DFT results

PBEsol run on (110)-oriented Rb2Pt3S4 surface [#69], 11.0 Å thick film finished: surface energy γ = 0.9 J/m^2
r2SCAN+rVV10 run on (010)-oriented Cu6Zn5Al surface [#65], 12.6 Å thick film finished: surface energy γ = 1.6 J/m^2
r²SCAN run on (100)-oriented CuHg2BS4 surface [#82], 10.9 Å thick film finished: surface energy γ = 0.6 J/m^2
r²SCAN run on NbV2Mo [P4/mmm], (110) surface, 6.5 Å film finished: surface energy γ = 2.6 J/m^2
HSE06 run on HfTaN2 [P-3m1], (10-10) surface, 7.7 Å film (remark: doubtful: it includes the strain energy of another functional's geometry) finished: surface energy γ = 1.8 J/m^2
r²SCAN run on TaMn2B4 [Immm], (010) surface, 7.8 Å film (remark: doubtful: it includes the strain energy of another functional's geometry) finished: surface energy γ = 3.5 J/m^2
HSE06 run on (100)-oriented TiIrAu surface [#12], 13.1 Å thick film (remark: doubtful: it includes the strain energy of another functional's geometry) finished: surface energy γ = 2.0 J/m^2
r²SCAN run on (10-10)-oriented Na6OTe2 surface [#164], 17.6 Å thick film finished: surface energy γ = 0.4 J/m^2
LDA run on (101)-oriented BaY2O2 surface [#139], 7.7 Å thick film finished: surface energy γ = 0.9 J/m^2
HSE06 run on (100)-oriented TiMn2Ga5 surface [#139], 9.5 Å thick film (remark: doubtful: it includes the strain energy of another functional's geometry) finished: surface energy γ = 1.1 J/m^2
MACE-MPA-0 (machine-learned potential) run on (010)-oriented Au8Ag3Al2 surface [#65], 22.4 Å thick film finished: surface energy γ = 0.9 J/m^2
SevenNet-l3i5 (machine-learned potential) run on (100)-oriented ScPd7Ge2 surface [#139], 4.0 Å thick film finished: surface energy γ = 1.1 J/m^2